Computed values

Formula & Case & Functional & Remark & Result \\
\hline
In-Ga-Zn oxide (amorphous, 10:1:1 metal atomic ratio) & O atom (bonded to 3 In and 1 Zn at 2.09 to 2.31 Å), quenched sample no. 4, free of defects & r2SCAN with semicore states & such values missed their lab check; a learned potential made the glass & quadrupole coupling C_Q of ¹⁷O 3.23 MHz \\
In-Ga-Zn oxide (amorphous, 2:1:3 metal atomic ratio) & O atom (bonded to 1 Ga and 3 Zn; 3.37 Å from the defect) at interstitial H (charge +1; as a hydroxyl; nearest metals Zn at 2.5 Å, Zn at 2.5 Å, In at 2.7 Å, Zn at 2.7 Å and In at 3.0 Å) & r²SCAN & such values missed their lab check; a learned potential made the glass; the sign means little, as η is near 1 & quadrupole coupling C_Q of ¹⁷O -2.10 MHz; field-gradient asymmetry η 0.97 \\
amorphous InGaZnO4 of low density (5.24 g/cm³) & O atom (bonded to 2 Ga and 1 Zn at 1.87 to 1.96 Å), defect-free, quenched sample 8 & r²SCAN & such values missed their lab check; a learned potential made the glass & quadrupole coupling C_Q of ¹⁷O 4.52 MHz; field-gradient asymmetry η 0.43 \\
amorphous In-Ga-Zn oxide (In:Ga:Zn = 4:2:3) & O atom (bonded to 2 In, 1 Ga and 1 Zn at 1.89 to 2.26 Å), defect-free, quenched sample 4 & LAK on r2SCAN geometries & such values missed their lab check; a learned potential made the glass & quadrupole coupling C_Q of ¹⁷O 2.53 MHz \\